Si(110) with adsorbed H covering the rest of the surface, band of the rock of SbH2 bonded to Si (one mode per cell) at the reacting site after the step SbH3(g) → SbH2* + H* (at two bonded surface atoms (bare Si and bare Si)), computational cell 1.3 nm² in area; GGA-PBEsol (remark: the product may have lower forms); harmonic normal-mode frequency 509 cm⁻¹
N2O-based thermal ALD of rhodium on Rh(111) from the acetylacetonate precursor Rh(C2H4)2(acac), doses: 10 Pa for 2 s then 100 Pa for 10 s, with 5 s purges, acac: acetylacetonate; a mean-field microkinetic model on rev-vdW-DF2 (worse than guessing on published processes) (remark: this model missed its lab check; the model has no sink for the precursor's carbon, so any that stays limits growth; no growth of Rh, with solid C favoured; that may be false, as this functional puts deposition too far uphill); net Rh GPC at 100 °C 0.0054 atoms/nm²
amorphous InGaZnO4 generated with a cooling rate of 270 K/ps, In atom (bonded to 5 O; to 4 O without the defect; 3.96 Å from the defect) at an O vacancy (charge +2; the missing O was bonded to 1 In and 3 Zn; nearest metals Zn at 1.9 Å, Zn at 2.1 Å, In at 2.6 Å, Zn at 2.9 Å and Ga at 3.3 Å); HSE06 on r²SCAN geometries (remark: such values missed their lab check, which had only other elements; a learned potential made the glass; includes a lasting rearrangement of the glass); ¹¹⁵In quadrupolar coupling constant C_Q -336 MHz
SiO2/Si(001) stack (structure 2), Si atom (bonded to 1 H at 1.49 Å, 1 O at 1.63 Å and 2 Si at 2.29 to 2.32 Å; bonded to the added H; 2.3 Å into the Si from the interface) at an O vacancy with added H (charge 0; spin moment 1 μB; 1.1 Å into the Si from the interface) in a stack; r²SCAN ΔSCF on HSE06 geometries (remark: atoms' shifts narrowly missed their lab check; one small model of the interface; the mean of any spin-split line; the passivant doesn't stay bonded at the defect; the frozen core made Si's shifts 12% too large in test molecules); ΔE_B(Si 2p) relative to the same atom in the defect-free system -0.29 eV
single Ru atom on unsupported single-vacancy (SV) graphene, one C removed and the 3 vacancy-edge atoms exchanged for N; rev-vdW-DF2 on r²SCAN+rVV10 geometries (remark: the same calculation in r2SCAN+rVV10 missed its lab check); −ΔE_ads at the most stable site, relative to the free atom 5.27 eV; E_TS (through-sheet penetration, free atom = 0) -2.30 eV; energy of the lowest-energy site referenced to the adatom on the pristine sheet -3.45 eV; transition-state energy of through-layer migration, adatom on the pristine layer as reference -0.48 eV
gaseous MgClBr; PBE0-D3(BJ); Mg-Cl bond distance, center to ligand 2.169 Å; Mg-Br bond distance, center to ligand 2.312 Å; intrinsic atomic orbital (IAO) charge of the central Mg atom 1.57 e; q_Bader(Mg), central atom 1.68 e
the aqueous cleavage of the Si-O bond of Si(OH)3-OSO2OH (a cluster model of SiO2 in sulfuric acid) by water (helped by H3PO4), 3 further explicit waters, etchant at 1 mol/L, associative path; ωB97M-V/C-PCM//B3LYP-D4 (remark: this method missed its lab check; the change with temperature is unreliable); log10 of the Eyring rate constant per bond (s⁻¹) at 80 °C and 1 M etchant 6.3; log10 of the Eyring rate constant per bond (s⁻¹) at 160 °C and 1 M etchant 6.2
monoclinic HfO2 in P21/c, vacancy of O, in its lowest form at each charge; r²SCAN (remark: not checked against measurements); relaxation volume in charge state 0 -1.5 Å^3; formation energy sensitivity to equibiaxial tensile strain in the (001) plane for the defect with charge 0, ∂E_form/∂ε 3 meV/%; formation energy change per unit tensile strain under [100] uniaxial stress, defect charge 0 3 meV/%
model SiOCH: methylated a-SiO2, 2.8 Si-CH3 nm⁻², 1.4 OH nm⁻², reaction O-H* + RuCpEt(CO)2 → O-RuEt(CO)2* + CpH (RuCpEt(CO)2 = dicarbonyl(cyclopentadienyl)(ethyl)ruthenium) at a full inhibitor layer of (dimethylamino)trimethylsilane (bound by SiMe3(NMe2) + H* → SiC3H9* + C2H7N; 0.7 per nm²), 1.45 nm² of surface per supercell; r²SCAN+rVV10 (remark: one patch of a glass that a learned potential made; the slab may have a lower form); reacting H–C bond distance at the saddle point 1.32 Å; reacting Ru–O bond distance at the saddle point 2.10 Å; reacting O–H bond distance at the saddle point 1.31 Å; transition-state Ru···C separation, minimum of 5 reacting pairs 2.43 Å; longest of the 5 reacting Ru–C distances at the transition state 3.28 Å
amorphous Si3N4, surface groups: 4.3 NH2/nm² + 4.3 NH/nm², reaction [C6H4N3]* + Hf(NMe2)4 → NMe2* + [C6H4N3]Hf(NMe2)3 (Hf(NMe2)4 = tetrakis(dimethylamido)hafnium) at a full inhibitor layer of benzotriazole (bound by benzotriazole + NH2* → C6H4N3* + NH3; 3.4 per nm²), less one molecule per cell,, 1.16 nm² of surface per supercell; ωB97M-V//r²SCAN+rVV10 (remark: not checked against measurements; its edge-sharing tetrahedra may be unusually reactive; one patch of a glass that a learned potential made; the slab has a lower form); reaction energy to the adsorbed products, relative to the separated reactants -1.85 eV; reaction energy to the fully separated products, referenced to the separated reactants -0.80 eV
arsenic-doped SnO2 (space group P42/mnm) with 4.17% of the tin substituted (1.1×10²¹ dopant atoms/cm³), periodic neutral impurities, r2SCAN lattice of the undoped host, spin-orbit coupling neglected; TASK on r²SCAN geometries (remark: the same calculation in HSE06 missed its lab check); band-filling shift of the absorption edge for as many electrons in the rigid bands of the dopant-free host 1.405 eV; optical effective mass m*_opt from rigidly filling the undoped host's conduction band with as many electrons 0.414 mₑ; unscreened plasma frequency ħω_p (rigid-band model of the undoped host, same electron density) 1.96 eV
H-adatom-covered hexagonal MoSi2(10-11) (Si-terminated), slab area 1.07 × 10⁻¹⁴ cm² per cell; r²SCAN+rVV10//rev-vdW-DF2 (remark: not checked against measurements; lies above a mixture of thinner and denser layers in rev-vdW-DF2); E_f per adsorbate at 9.4 nm⁻² (average, referenced to H2(g)) -0.32 eV